Calculated properties

Q: What does r²SCAN+rVV10 give for CuFeS2 in I-42d?
A: The maximum local magnetic moment is 3.34 μ_B, the magnetization is 0.00 T and the energy gain of the FM state over the most stable alternative spin configuration is -400 meV per magnetic atom.
Experimentally, CuFeS2 (I-42d) has an ordered moment of 3.85 μB (for Fe).

Task: estimate the PBEsol result for SiC: 4H-SiC with 3 Cl and 1 Si added, in charge state +2, structure d8e025.
Answer: energy change from the start 0.82 eV